Simulation summary

Task: estimate the r2SCAN result for orthorhombic Pt1 S1 Sn1 [Pca21] (temperature: 300 K).
Answer: κ_L,a 13 W/m·K, lattice thermal conductivity along the b axis 11 W/m·K and c-axis lattice thermal conductivity 15 W/m·K

Q: What does r2SCAN+rVV10 give for tetragonal Ba1 Sr1 Te2 [P4/mmm] (temperature: 300 K)?
A: The lattice contribution to the thermal conductivity along a within one grain of size 100 nm is 4.6 W/m·K, the κ_L along b in a single 100 nm grain is 4.6 W/m·K and the intragranular κ_lat along the c axis (grain size 100 nm) is 4.0 W/m·K.

Q: What does r2SCAN+U give for monoclinic Fe1 Nb1 O4 [C2/m] (temperature: 300 K)?
A: The κ_L,a is 7.9 W/m·K, the lattice thermal conductivity along the b axis is 11 W/m·K and the c-axis lattice thermal conductivity is 7.1 W/m·K.

Q: What does r2SCAN give for Hf(SeO3)2 [P21/c] (at 300 K)?
A: The ω at 50% κ_ph accumulation (100 nm grains) is 51 cm⁻¹ and the ω at 90% κ_ph accumulation (100 nm grains) is 195 cm⁻¹.

Task: estimate the r2SCAN result for rhombohedral O12 Sc6 Se1 [R-3].
Answer: mean Sc on-site force constant 251 N/m, mean Se on-site force constant 613 N/m and mean O on-site force constant 221 N/m

Task: estimate the r2SCAN result for orthorhombic Ba1 Ge1 O4 Sr1 [P212121].
Answer: vibrational frequency with the highest IR intensity 707 cm⁻¹, intensity of the strongest IR band 483 km/mol, total infrared intensity 3935 km/mol and frequency of the highest polar LO mode 813 cm⁻¹

Q: What does r2SCAN give for orthorhombic Al4 Ca3 O10 Zn1 [Pca21]?
A: The frequency of the highest polar LO mode is 938 cm⁻¹.

Task: estimate the r2SCAN result for Sc5Pd4Si6 [Immm].
Answer: 1D u_rms(Sc) at 0 K 0.045 angstrom, 1D u_rms(Pd) at 0 K 0.036 angstrom and 1D u_rms(Si) at 0 K 0.047 angstrom